Calculated properties

With r²SCAN+rVV10, we obtain for a (30-2)-oriented Tl2PbGeS4 surface in P21/c (terminated by S (out of TlPbGeS3) over half a layer of TlS, Tl0.5Pb0.5Ge0.5S0.5 (out of TlPbGeS3), Tl0.5Pb0.5Ge0.5S2.5 (out of TlPbGeS3), half a layer of TlS, TlS, TlPbGeS2 (out of TlPbGeS3) and TlPbGeS3, from the bulk band edges) a valence band maximum below the vacuum level of 5.59 eV.
With r²SCAN+rVV10, we obtain for a (110)-oriented Zn3BeTe4 surface in I-42m (terminated by ZnBeTe2 over Te, from the bulk band edges) a valence band maximum below the vacuum level of 5.43 eV.
With HSE, we obtain for the (011) surface of La2SnO2S3 in Pnma (ending in La over S, from the bulk band edges) a valence band maximum below the vacuum level of 5.54 eV.
With HSE, we obtain for a (10-1)-oriented Ca6Sb3P surface in P21/c (terminated by Ca over Ca and Ca, from the bulk band edges) a valence band maximum below the vacuum level of 3.76 eV.
With HSE, we obtain for the (100) surface of SrCaSn in Pnma (ending in Sr over Ca, from the bulk band edges) a valence band maximum below the vacuum level of 2.37 eV.
With HSE, we obtain for a (001)-oriented AuI surface in P42/ncm (terminated by I over 2 Au, from the bulk band edges) a valence band maximum below the vacuum level of 5.32 eV.
Calculations on a (001)-oriented CdZn3Se4 surface in Amm2 (terminated by half a layer of Zn over Se, from the bulk band edges) with HSE yield a valence band maximum below the vacuum level of 5.93 eV.
Calculations on a (101)-oriented Ca4BiNTe surface in Cmcm (terminated by Ca4BiNTe over Ca4BiNTe, from the bulk band edges) with HSE yield a valence band maximum below the vacuum level of 3.74 eV.
Calculations on a (10-1)-oriented Nb15MoO40F surface in C2 (terminated by O over Nb (out of NbO), O, O (out of NbO), Nb (out of NbO), O, O (out of NbO), O, Nb (out of NbO), O, O (out of NbO), O and Nb, from the bulk band edges) with HSE yield a valence band maximum below the vacuum level of 7.31 eV.
Calculations on a (100)-oriented Sr5Cu2O8 surface in I4/mmm (terminated by SrCu2O4 over Sr2O2, from the bulk band edges) with HSE yield a valence band maximum below the vacuum level of 5.94 eV.
Calculations on a (010)-oriented BaLaBi2S6 surface in P21/c (terminated by BaS over BaS, from the bulk band edges) with HSE yield a valence band maximum below the vacuum level of 4.35 eV.
Calculations on a (001)-oriented CaMgGe surface in Pnma (terminated by Ca over Ge, from the bulk band edges) with r²SCAN yield a valence band maximum below the vacuum level of 2.41 eV.